Simulation summary

Calculations on the gas-phase dissociation SiH3CH2SiH2Me → SiH2Me + CH2SiH3 (parent molecule: 1,3-disilabutane) with r2SCAN-D4//ωB97X-D3(BJ) (remark: not checked against measurements) yield a bond dissociation energy at 0 K of 3.48 eV.
Calculations on an In atom (bonded to 6 O; 3.99 Å from the defect) at an O vacancy (charge 0; the missing O was bonded to 2 In and 2 Ga; nearest metals In at 2.0 Å, In at 2.0 Å, Ga at 2.1 Å, Ga at 2.5 Å and Ga at 3.1 Å) in amorphous ternary oxide containing indium and gallium in a mole ratio of 1 to 5 with LAK on r2SCAN geometries (remark: such values missed their lab check, which had only other elements; a learned potential made the glass) yield a ¹¹⁵In quadrupolar coupling constant C_Q of -113 MHz.